Simulation summary

When monoclinic NiAl$_{5}$ in C2/m is calculated with r2SCAN (remark: doubtful: it includes the strain energy of another functional's geometry), the E$_{f}$ is -0.1 eV per atom.
When orthorhombic Fe$_{3}$Pt$_{4}$Ni$_{5}$ in Pmmm is calculated with PBEsol, the E$_{f}$ is -0.2 eV per atom.
We ran revPBE on orthorhombic MgAgLuB$_{6}$ in Amm2 (remark: doubtful: it includes the strain energy of another functional's geometry) and found that its E$_{f}$ is -0.1 eV per atom.
When SrLaCuO4 in I4mm is calculated with SevenNet-l3i5 (machine-learned potential), the E$_{f}$ is -2.2 eV per atom.
When monoclinic WMoS$_{2}$Te$_{2}$ in Cm is calculated with r2SCAN+rVV10 (remark: doubtful: it includes the strain energy of another functional's geometry), the E$_{f}$ is -0.6 eV per atom.
We ran r2SCAN on rhombohedral TiAlGa$_{2}$O$_{6}$ in R3 (remark: doubtful: it includes the strain energy of another functional's geometry) and found that its E$_{f}$ is -2.6 eV per atom.
When cubic ordered Sn$_{0.375}$Ge$_{0.625}$ in P$\bar{4}$3m is calculated with r2SCAN (remark: doubtful: it includes the strain energy of another functional's geometry), the E$_{f}$ is 0.0 eV per atom.
When monoclinic In$_{4}$Ga$_{3}$BAl$_{2}$Sb$_{10}$ in C2 is calculated with PBEsol, the E$_{f}$ is 0.0 eV per atom.
We ran SevenNet-l3i5 (machine-learned potential) on monoclinic InGa$_{5}$As$_{3}$Sb$_{3}$ in Cm and found that its E$_{f}$ is -0.2 eV per atom.
We ran PET-OMat-S (machine-learned potential) on orthorhombic Cd$_{2}$Zn$_{6}$SeS$_{5}$Te$_{2}$ in Cmm2 and found that its E$_{f}$ is -0.6 eV per atom.
We ran r2SCAN on an ultrathin sheet of orthorhombic SnO in Pmn2$_{1}$ (number of layers: 1) (remark: doubtful: it includes the strain energy of another functional's geometry) and found that its E$_{f}$ is -1.3 eV per atom.
When rhombohedral CaGa$_{2}$As$_{2}$ in R$\bar{3}$m is calculated with MACE-MPA-0 (machine-learned potential), the E$_{f}$ is -0.6 eV per atom.
We ran r2SCAN on Hf2S2SeTe in Pm (remark: doubtful: it includes the strain energy of another functional's geometry) and found that its E$_{f}$ is -1.5 eV per atom.
When AsP3 in Cm is calculated with PET-OMAD-S (machine-learned potential) (remark: doubtful: it includes the strain energy of another functional's geometry), the E$_{f}$ is 0.0 eV per atom.
When a sheet of NbSnSeS3 in Pm (1 layer) is calculated with rVV10 (remark: doubtful: it includes the strain energy of another functional's geometry), the E$_{f}$ is -0.6 eV per atom.
When Ti2HfCN2 in I4/mmm is calculated with LDA (remark: doubtful: it includes the strain energy of another functional's geometry), the E$_{f}$ is -1.7 eV per atom.